Crystal	Case	Theory	Remark	⁷³Ge principal hyperfine coupling constant of smallest magnitude [MHz]	⁷³Ge principal hyperfine coupling constant of intermediate magnitude [MHz]	⁷³Ge principal hyperfine coupling constant (largest in magnitude) [MHz]
diamond-cubic Ge	N on a lattice site paired with In on a lattice site, at the measured lattice, charge -1, spin 1/2, about C3v symmetry, nucleus: Ge with 4 Ge at 2.45 to 2.47 Å, 6.36 Å from the atom with the most spin, mean of 6 alike	hybrid DFT (HSE06)	the cell is far too small for this state; sensitive to the k-mesh; the isotropic part lacks core polarization	-17.2	-17.5	-18.6